Simulation summary

* L10 NiPt (110) surface (space group P4/mmm), 15.4 Å thick film: DFT-PBE surface energy 2.02 J/m²
* HfTiO4 (space group I-4m2), (100) surface, 5.8 Å film: PET-OMat-S (machine-learned potential) surface energy 0.76 J/m²
* CuPt-ordered InAs0.5Sb0.5 (11-20) surface, 11.1 Å thick film: DFT-PBE surface energy 0.39 J/m²
* ordered Ge0.5Si0.5O2 (010) surface (space group P21/c), 6.6 Å thick film: DFT-PBE surface energy 0.82 J/m²
* AlN (space group F-43m), (110) surface, 15.5 Å film: DFT-PBEsol surface energy 2.44 J/m²
* B31 NiSi (001) surface, 11.0 Å thick film: optB88-vdW (remark: doubtful: it includes the strain energy of another functional's geometry) surface energy 2.00 J/m²
* Cl6 Cs2 Ge1 (111) surface (space group Fm-3m), 5.7 Å thick film: PET-MAD-S 1.6 (machine-learned potential) surface energy 0.10 J/m²
* C2 Ta1 Y1 (10-10) surface (space group R-3m), 5.6 Å thick film: DFT-r2SCAN surface energy 3.09 J/m²